Calculated properties

Ta5N6 in C2/m; DFT (r2SCAN); E_f: -1.22 eV/atom